Q: What does EAM (force field) give for NiAl5 (C2/m) (-3% uniaxial strain along [100])?
A: The volume per atom is 14.6 Å³ per atom.